clean (100) surface of TiN, reaction Ru(dmbd)(CO)3 → Ru(CO)3* + dmbd* (Ru(dmbd)(CO)3 = tricarbonyl(2,3-dimethylbutadiene)ruthenium) at a full inhibitor layer of aniline (bound by aniline → C6H6N* + ½ H2; 4.5 per nm²), 1.78 nm² cell, gas at 10 Pa
functional: transition-state theory on r²SCAN+rVV10
remark: not checked against measurements; from a constrained structure, not a true saddle; its electronic state is in doubt; the inhibitors move aside, over an unknown barrier; with estimated vibrations
log10 of the pre-exponential factor for the reaction from the adsorbed state in s⁻¹ at 250 °C: 11.1
log k (base 10, k in s⁻¹) for the surface reaction from the adsorbed state at 250 °C: -45.3